DFT results

| Compound | Space group | System | Method | Remark | Result |
|---|---|---|---|---|---|
| sphalerite zinc monoselenide | - | biaxially strained by -1.5% in the (001) plane | Stillinger-Weber (force field) | - | energy relative to the unstrained structure 2.921 meV per atom; mean in-plane normal stress in the tension-positive convention -1.385 GPa |
| monoclinic ScGaInAlO6 | Cm | uniaxially strained by +1.6% along [010] | DFT (PBE) | doubtful | hole effective mass (harmonic mean over directions) 1.996 m0 |